Simulation summary

compound; space group; expt.; functional; result
spinel Mn ferrite; Fd-3m; bulk modulus 185 GPa (spinel); r2SCAN+U; bulk modulus 172 GPa
tetragonal ThBiTe; P4/nmm; -; r2SCAN+rVV10; bulk modulus 73 GPa
orthorhombic Na3YC3O9; Ama2; -; r2SCAN+rVV10; energy of formation -2.19 eV/atom
monoclinic Nb2ZrZnO8; C2/c; -; DFT (r2SCAN); "density 5.80 g/cm³; energy above competing phases 5 meV/atom; cohesive energy 6.48 eV/atom"